| crystal | symmetry | system | theory | remark | result |
|---|---|---|---|---|---|
| amorphous phase of In-Ga-Zn-O with 1:2:1 cation stoichiometry | - | Ga atom (bonded to 4 O; 3.74 Å from the defect) at interstitial H (charge -1; as a hydroxyl; nearest metals In at 2.6 Å, Ga at 2.6 Å, In at 2.6 Å, Ga at 2.9 Å and Ga at 3.3 Å) | LAK on r²SCAN geometries | such values missed their lab check; a learned potential made the glass; metals trap two of the electrons, and in HSE06 such forms are almost never as stable as charge +1; includes a lasting rearrangement of the glass | ⁷¹Ga quadrupolar coupling constant C_Q 18.7 MHz |
| extra Mg atom in porous OSG (SiCOH) with CH3:Si = 2:3 | - | mean over cells' lowest sites | r²SCAN | not checked against measurements; the glass is a bond-switching model | E(2+/0) - E$_{VBM}$ 3.27 eV |
| IrV$_2$B$_2$ | Pnnm | r2SCAN structure, axes c < a < b | LAK + Boltzmann transport with a constant mean free path | not checked against measurements | Δρ$_⊥$/ρ$_0$ (orbital, averaged over three axes, Bλ = 100 T·nm) 1.9 %; Δρ$_⊥$/ρ$_0$ (orbital, averaged over three axes, Bλ = 1000 T·nm) 40 %; ordinary (orbital) longitudinal magnetoresistance averaged over three axes at a field–mean-free-path product of 100 T nm 0.88 %; ordinary (orbital) longitudinal magnetoresistance averaged over three axes at a field–mean-free-path product of 1000 T nm 17 % |
| Li and Ta co-doped wurtzite GaN (12.5% and 12.5% of cation sites, respectively) | - | stress-free, one quasi-random Ga36Li6Ta6N48 cell | r²SCAN+rVV10 | - | volume per cation 23.23 Å^3; c/a lattice parameter ratio 1.566; mean internal coordinate u 0.3941 |
| clean TiN(100) surface | - | reaction [C2H5O]* + Ru(dmbd)(CO)3 → [C2H5O]Ru(dmbd)(CO)2* + CO (Ru(dmbd)(CO)3 = tricarbonyl(2,3-dimethylbutadiene)ruthenium) at a full inhibitor layer of ethanol (bound by EtOH → C2H5O* + ½ H2; 6.7 per nm²), 1.78 nm² cell, gas at 10 Pa | transition-state theory on rev-vdW-DF2//r²SCAN+rVV10 | not checked against measurements; from a constrained structure, not a true saddle; with estimated vibrations | log10[k(250 °C)/s⁻¹] for the adsorbed precursor state reacting -43.7 |
| clean (110) surface of tungsten | - | tetrakis(dimethylamido)titanium adsorbed, 1.13 nm² cell, gas at 10 Pa | transition-state theory on rev-vdW-DF2//r²SCAN+rVV10 | this method missed its lab check on desorption | log10 of the equilibrium fractional coverage by the intact molecule at 250 °C, ignoring reactions 0.0 |
| amorphous Si3N4 with 4.3 NH2 and 4.3 NH per nm², carrying the product of RuO4 → RuO4* (with new covalent bonds) | - | reaction RuO2(μ-O)2* + H2 → RuHO(OH)(μ-O)2*, 1.16 nm² cell, gas at 10 Pa | transition-state theory on optB88-vdW//r²SCAN+rVV10 | not checked against measurements; a spin crossing wasn't calculated; its edge-sharing tetrahedra may be unusually reactive; its electronic state is in doubt; one patch of a glass that a learned potential made; the precursor's own reaction is doubtful; the slab has a lower form; with estimated vibrations | log10[k(250 °C)/s⁻¹] for the adsorbed precursor state reacting 1.0 |
| (101) face of α-cristobalite (SiO$_2$) bearing 4.9 single silanols (≡Si–OH) per square nanometre | - | reaction O-InMe2* + NH2 → O-InMe(CH2)* + NH3 (hydrogen abstraction by a radical; following O-H* + InMe3 → O-InMe2* + CH4; the grafted In is bonded to one O and one OH of the surface), 1.63 nm² cell | r²SCAN+rVV10 | not checked against measurements | reaction energy from separated reactants to separated products -0.24 eV; net energy change for adsorption plus surface reaction, starting from separated reactants and excluding product desorption -0.47 eV; E$_{des}$ of the gas-phase product 0.23 eV |
| anatase (titanium(IV) oxide) | - | point defect $\mathrm{Bi_{Ti}}$, charge +1, atom: O with 2 Ti at 1.93 to 2.01 Å and 1 Bi at 2.05 Å, 2.0 Å from the defect | r²SCAN ΔSCF | such values missed their lab check | change in oxygen 1s binding energy from its perfect-crystal value 0.37 eV; O 1s initial-state CLS vs. defect-free bulk 0.35 eV; core-hole screening component of the oxygen 1s XPS chemical shift vs. the defect-free crystal 0.02 eV |
| ferroelectric Pca2_1 Hf$_{0.5}$Zr$_{0.5}$O$_2$(001) film sandwiched between W(110) electrodes under short-circuit conditions | - | 8 cation planes thick, ordered alloy, bcc W strained to fit the film, single domain, polarization counted from cubic fluorite, with Si in place of all the outermost cations at its top interface, polarized away from the top interface | r²SCAN+rVV10 | the same calculation in HSE06 missed its lab check; an interface reacted | Schottky barrier for electrons Φ$_{Bn}$ (P away from the contact) 1.73 eV; Schottky barrier for electrons Φ$_{Bn}$ (P toward the contact) 2.02 eV; φ$_{Bp}$ at the interface where P points from the electrode into the film 2.95 eV; hole Schottky barrier height with polarization pointing toward the interface 2.66 eV |
| gaseous SiH3(iPr-amd)⁻ | - | doublet, anion of: (N,N'-diisopropylacetamidinato)silane | ωB97X-D3(BJ) | the ion is at best metastable | Hirshfeld partial charge on silicon 0.22 e; Hirshfeld charge of the least positive terminal H on the central Si -0.17 e; highest net Hirshfeld charge among H atoms bonded only to the central Si -0.13 e; Hirshfeld charge on the N,N'-diisopropylacetamidinato ligand -0.78 e; Hirshfeld spin density on Si 0.04; lowest Hirshfeld spin population among terminal H ligands on the Si center 0.00 |
| P21/m AuAl(010) with one adsorbed F atom per cell | - | 160 Å² surface cell, cell with β = 92° | r²SCAN | not checked against measurements; a wider cell would probably scatter more | k∥-conserving fraction of electron reflection 0.92; share of reflected electrons that change band 0.20 |